First-principles data

In9GaSn2 [P4/mmm] | HISS | density of states within about 0.4 eV of the Fermi energy: 0.426 states/eV per atom
La3FeC3 [Cmcm], (100) surface, 8.6 Å film | DFT-HSE06 | total magnetic moment per atom: 0.36 μB per atom
YSc3Rh4Te4 [P-43m] | mBEEF | m_e*: 0.23 m_0
YCo4Ga8 [I4/mmm], neutral H_i, supercell size: 26 atoms | DFT-r2SCAN | density of states within about 0.4 eV of the Fermi energy: 0.591 states/eV per atom
WMoSe4 [R3m], neutral W_Mo, 24-atom cell, chemical potentials of the pure elements | optB86b-vdW (remark: doubtful: it includes the strain energy of another functional's geometry) | defect formation energy: 0.39 eV
MnGa12 [Im-3] | MACE-MPA-0 (machine-learned potential) | cell volume per atom: 17.6 A^3/atom
Zn4SSe2Te [R3m], (11-20) surface, 10.0 Å thick film | DFT-HSE06 | ⟨d_NN⟩: 2.408 Å | separation of the film's two opposite outermost atomic planes: 9.149 Å | closest atom–atom distance: 2.266 Å
V7Cr [I4/mmm] | DFT-PBEsol | compression modulus: 207 GPa
Mg4PdAu2, (0001) film, about 15 Å thick (on the ordered crystal's own axes), with Al for the outermost Mg | DFT-r2SCAN | electron work function: 4.44 eV
TaW3S7Te [P1], I_S (site 3 of 7), 1 of 14 replaced | HSE06+D3(BJ) | density of states within about 0.4 eV of the Fermi energy: 0.138 states/eV per atom
Pb6SSe3Te2 [C2/m], Cl_Se (site 2 of 2), 16.7% Cl-doped | DFT-PBEsol | calculated maximum bandgap in the neighbourhood of the Fermi energy: 0.243 eV | calculated highest occupied to lowest unoccupied eigenvalue gap: 0.000 eV
MgSc2Au4In [R-3m], (11-20) surface, 4.7 Å thick film | DFT-r2SCAN | electron work function: 4.14 eV
high-temperature Ru2Ge3, Fe_Ge (5-fold site), 1 of 24 replaced | DFT-r2SCAN | substitutional energy: 2.06 eV
TiV6Mn2 [C2/m], (1 0 0) surface, 13.2 Å thick film | DFT-HSE06 | electron work function: 3.93 eV
La2IrPt3Ga4 [P-4m2], neutral H_i, 30-atom cell, chemical potentials of the pure elements | DFT-PBEsol | defect formation energy: -0.09 eV
Fr2PtH2 [I4/mmm], (100) surface, 8.8 Å film | MS-PBEl | ionisation energy: 1.75 eV
TaW2Mo [Fm-3m] | PET-OMAD-S (machine-learned potential) | polycrystalline P-wave velocity: 4.807 km/s | v_t (polycrystal): 2.383 km/s | Debye temperature derived from elastic moduli: 316.0 K
TiSnS2Se2 [P-3m1], Nb_Ti, 1 of 4 replaced | rVV10 (remark: doubtful: the moment doesn't fit the electron count, so bands are partly filled on this k-mesh) | net μ_spin per cell: 0.841 μ_B | maximum spin magnetic moment on a single atom: 0.360 μ_B
SrAlSiH [P3m1], (11-20) surface, 8.4 Å thick film | DFT-HSE06 | ionisation energy: 4.31 eV
Li14MnCuO9 [P3], neutral V_Li (site 3 of 6), supercell size: 25 atoms | DFT-PBEsol (remark: doubtful) | spin polarization P close to the Fermi level: 57.30 % | net μ_spin per cell: 3.003 μ_B
Nb6Mo5Ge [C2/m], neutral V_Nb (next to 1 Ge, 7 Mo and 6 Nb), 24-atom cell, chemical potentials of the pure elements | PET-OMat-S (machine-learned potential) | defect formation energy: 3.90 eV
CoPtCu [I4mm], (100) surface, 4.0 Å film | DFT-PBEsol | ⟨d_NN⟩: 2.400 Å | separation of the film's two opposite outermost atomic planes: 3.130 Å | closest atom–atom distance: 2.080 Å
HfTi4C2N3 [C2/m], (001) surface, 19.3 Å film | PET-OMAD-S (machine-learned potential) | γ_surf: 2.76 J/m2
HgZn2SSe2 [I-4m2], (100) surface, 6.0 Å film | AM05 | calculated lowest direct band-gap energy E_dir: 1.491 eV